DFT results

[r²SCAN+rVV10] CaPb2ZnTe2O12 (P-3): net magnetization = 0.00 μB per atom
[r2SCAN meta-GGA] Ca5Si3(112) (I4/mcm): E_vac − E_F = 2.26 eV
[r²SCAN+rVV10] SrY2Al2Ge2Te3(010) (Cm) (remark: perhaps lowered by a distortion): specific surface energy = 0.73 J/m²
[r2SCAN meta-GGA] LiSm2SbO6 (P21/c): ΔE_f = -2.86 eV/atom